1. Co2YSi2 in I4/mmm, at 20 gigapascals: HSE calculated band gap 0.00 eV
2. SnTe, sheet: GGA-PBEsol calculated band gap 0.55 eV
3. HfPbS3 in R3c, biaxially strained by -0.8% in the (0001) plane: GGA-PBEsol calculated band gap 1.01 eV
4. C12H4I4O2S4 in P-1, at 4 gigapascals: optB86b-vdW calculated band gap 0.00 eV